Computed values

r²SCAN on r²SCAN+rVV10 geometries predicts that a Br atom (no bond to the surface; accepting 3 H bonds from O) of reacted HBr (split into Br (with no bond to the surface) and H (on O)) on AlN(0001) with 75% OH and 25% H2O on the top-layer Al sites (coverage 1.00 per nm²) (remark: the slab has an unscreened polarization field; the surface is metastable, as it has a lower form; other products may be lower) has a ground-state partial charge on Br from Bader analysis of -0.71 e, a Bader charge of Br with the core hole (hole charge included) of 0.09 e and a Bader electrons gained by the adsorbate upon core-hole creation (overestimates the charge transfer) of 0.20.